We ran r2SCAN on interstitial H near the interface of Si3N4 on the polar faces of Al0.25Ga0.75N (5.8 Å into the Al0.25Ga0.75N from interface 2, the N face, (000-1), of Al0.25Ga0.75N against Si3N4, bonded to 1 N at charge +1, bonded to 3 Al at charge -1) (remark: one site in one model; shallow levels aren't counted; its depth differs with its charge) and found that its stable charge with the Fermi level at the VBM of Al0.25Ga0.75N is 1 e and its stable charge with the Fermi level at the CBM of Al0.25Ga0.75N is -1 e.